According to rev-vdW-DF2, Sn_Ti in TiSi2(131) (C54 phase, Si/Ti termination, site depth 2.8 Å) (indexed with a < b < c) (remark: this method missed its lab check on pure metals) has a substitution energy E_sub (Sn from solid α-Sn, Ti to solid Ti) of 4.15 eV and an impurity segregation energy, E(this site) − E(same site type 4.6 Å deep) of 0.06 eV.
According to BEEF-vdW on rescaled rev-vdW-DF2 geometries, one Co atom filling a monovacancy 4.6 Å beneath the Ru(10-10) surface (remark: the same calculation in rev-vdW-DF2 missed its lab check on pure metals; its moment differs between functionals, so its structure may too; a lower magnetic state may have been missed) has a formation energy of substitutional Co with respect to elemental solid Ru and ferromagnetic bulk Co of 0.36 eV.
At the RPBE on rescaled rev-vdW-DF2 geometries level, the Nb_Ta defect 0.8 Å beneath the Si-terminated (10-12) surface of TaSi2 (remark: the same calculation in rev-vdW-DF2 missed its lab check on pure metals) shows a reaction energy ΔE for host + Nb(s) → Nb-substituted host + Ta(s) of -0.29 eV and an impurity segregation energy, E(this site) − E(same site type 4.2 Å deep) of -0.06 eV.
According to BEEF-vdW on rescaled rev-vdW-DF2 geometries, H substituting for one Rh atom in the first layer of the Rh(110) surface (side-of-vacancy site for H, vacancy formation energy included) (remark: the same calculation in rev-vdW-DF2 missed its lab check on pure metals) has a defect formation energy of substitutional H at Rh site, referenced to gaseous ½ H2 and elemental solid Rh of 0.26 eV and an impurity segregation energy, E(this site) − E(same site type 5.2 Å deep) of -1.41 eV.